DFT results

Crystal	Symmetry	System	Theory	Remark	Result
V2FePd	P4/mmm	neutral missing Fe atom, calculated in a cell of 32 atoms	PBE	-	density of states within about 0.4 eV of the Fermi level 1.185 states/eV per atom
TaMoSe4	P-3m1	-	PBE	-	density of states within about 0.4 eV of the Fermi level 0.341 states/eV per atom
HgReO3	Pm-3m	Ga substituting for Re, 1 in 8	r2SCAN+D3(BJ)+SOC	-	density of states within about 0.4 eV of the Fermi level 0.468 states/eV per atom
HfReSi	P31m	neutral missing Si atom (9-fold site), calculated in a cell of 27 atoms	rSCAN	-	density of states within about 0.4 eV of the Fermi level 0.407 states/eV per atom
Co3Pt2Cu3	P-4m2	-	r2SCAN	-	density of states within about 0.4 eV of the Fermi level 0.722 states/eV per atom; spin polarisation near the Fermi level -69.78 %; largest spin moment on one atom 2.159 μB
rocksalt ZrN	-	neutral missing N atom, calculated in a cell of 32 atoms	rev-vdW-DF2	-	density of states within about 0.4 eV of the Fermi level 0.344 states/eV per atom
Na2H	P-3m1	neutral H self-interstitial, calculated in a cell of 27 atoms	optB88-vdW	-	density of states within about 0.4 eV of the Fermi level 0.173 states/eV per atom
Si3CGe2	P3m1	neutral Ge-on-Si antisite (next to 1 C), 24-atom cell	SCAN	-	density of states within about 0.4 eV of the Fermi level 0.112 states/eV per atom
Pd3Ir2PtGe3	Pm	-	PBE	-	density of states within about 0.4 eV of the Fermi level 0.516 states/eV per atom
TiCuAl4	I4/mmm	Ge-on-Al substitution, 1 in every 16 substituted	PBE	doubtful	density of states within about 0.4 eV of the Fermi level 0.661 states/eV per atom
YGa2	P6/mmm	neutral missing Y atom, calculated in a cell of 24 atoms	r2SCAN	-	density of states within about 0.4 eV of the Fermi level 0.408 states/eV per atom
ordered PtS0.5SeTe0.5	P3m1	neutral antisite S on the Se sublattice (site 2 of 2), calculated in a cell of 24 atoms	PBE+D3(BJ)	-	density of states within about 0.4 eV of the Fermi level 0.286 states/eV per atom
Ca2CdGe	Fmmm	-	PBEsol	-	density of states within about 0.4 eV of the Fermi level 0.403 states/eV per atom
ordered Hf0.5Ti0.5Si2	P2/c	neutral missing Ti atom, calculated in a cell of 24 atoms	r2SCAN+rVV10	-	density of states within about 0.4 eV of the Fermi level 0.397 states/eV per atom
C15 YIr2	Fd-3m	neutral Y vacancy, 24-atom cell	r2SCAN	-	density of states within about 0.4 eV of the Fermi level 0.736 states/eV per atom
Zr2CS MAX phase	-	Sc-on-Zr substitution, 1 in every 16 substituted	PBEsol	-	density of states within about 0.4 eV of the Fermi level 0.210 states/eV per atom